Computed values

Crystal & Theory & Energy referenced to the starting point [eV] \\
\hline
Si: silicon with 2 Sb added and 1 Si removed, in charge state +1, structure 150f7c & PBEsol & 0.93 \\